DFT results

DFT-PBEsol run on KPo4Te3 (Pm-3m) finished: incompressibility = 46 GPa
DFT-r2SCAN run on ScHfTiN3 (Imm2) finished: incompressibility = 257 GPa
DFT-r2SCAN run on ordered Cd0.25Zn0.75S (P-43m) finished: incompressibility = 73 GPa
r2SCAN+rVV10 run on GaGeSe (P63mc) finished: incompressibility = 38 GPa